DFT results

According to ωB97X-D3(BJ), the reactant complex for gas-phase oxidative addition of HI to Rh(CH2CHCH2)(CO) to give RhH(CH2CHCH2)I(CO) (singlet) has an interatomic distance R(I-H) for the bond cleaved during the reaction of 1.62 Å, an I-H Mayer bond order (bond broken by the reaction) of 0.95, a Rh–I distance (bond formed in the reaction) of 2.59 Å, a MBO of the Rh–I bond that forms in the reaction of 0.49, a Rh–H distance (bond formed in the reaction) of 3.41 Å and a MBO of the Rh–H bond that forms in the reaction of 0.00.